DFT results

crystal & system & theory & remark & result \\
\hline
amorphous phase of In-Ga-Zn-O with 2:2:1 cation stoichiometry & mean spectrum of 8 random O atoms, quenched structure 5, no defects, broadening of 1 eV, energy axis shifted so the ZnO peak matches experiment & r²SCAN with a full core hole & such values missed their lab check; a learned potential made the glass & onset of the O K-edge absorption (where the cross-section reaches 0.25 Mb) 532.04 eV; centroid of the O K-edge absorption (over 528 to 548 eV) 538.44 eV; peak energy of the O K-edge absorption (the only peak) 534.4 eV \\
amorphous Ga2O3 (a-Ga2O3) & O atom (neighbours Ga at 1.83 Å (which has 4 O), Ga at 1.89 Å (6 O), Ga at 2.07 Å (5 O)), quenched structure 7, no defects, broadening of 1 eV, energy axis shifted so the ZnO peak matches experiment & r²SCAN with a full core hole & such values missed their lab check; a learned potential made the glass & onset of the O K-edge absorption (where the cross-section reaches 0.25 Mb) 532.25 eV; centroid of the O K-edge absorption (over 528 to 548 eV) 538.94 eV; peak energy of the O K-edge absorption (1st of 3 peaks) 534.1 eV; peak energy of the O K-edge absorption (2nd of 3 peaks) 539.5 eV; peak energy of the O K-edge absorption (3rd of 3 peaks) 546.4 eV \\
amorphous In-Ga-O with In:Ga = 1:1 & O atom (neighbours Ga at 1.87 Å (which has 5 O), In at 2.13 Å (6 O), In at 2.20 Å (6 O), In at 2.31 Å (6 O)), quenched structure 7, no defects, broadening of 1 eV, energy axis shifted so the ZnO peak matches experiment & LAK with a full core hole on r²SCAN geometries & such values missed their lab check; a learned potential made the glass & onset of the O K-edge absorption (where the cross-section reaches 0.25 Mb) 532.10 eV; centroid of the O K-edge absorption (over 528 to 548 eV) 538.77 eV; peak energy of the O K-edge absorption (1st of 3 peaks) 533.7 eV; peak energy of the O K-edge absorption (2nd of 3 peaks) 537.8 eV; peak energy of the O K-edge absorption (3rd of 3 peaks) 540.2 eV \\
amorphous Ga-Zn-O with Ga:Zn = 2:1 & O atom (of a hydroxyl; neighbours Ga at 1.91 Å (which has 5 O), Zn at 1.94 Å (4 O); H at 0.975 Å; 0.97 Å from the defect) at interstitial H (charge +1; as a hydroxyl; nearest metals Zn at 2.3 Å, Ga at 2.4 Å, Ga at 2.9 Å, Zn at 3.0 Å and Ga at 3.1 Å), convolved with a 1 eV broadening function, energies calibrated on the observed peak of ZnO & LAK with a full core hole on r²SCAN geometries & such values missed their lab check; a learned potential made the glass; includes a lasting rearrangement of the glass & onset of the O K-edge absorption (where the cross-section reaches 0.25 Mb) 533.86 eV; centroid of the O K-edge absorption (over 528 to 548 eV) 539.63 eV; peak energy of the O K-edge absorption (1st of 2 peaks) 536.8 eV; peak energy of the O K-edge absorption (2nd of 2 peaks) 542.6 eV \\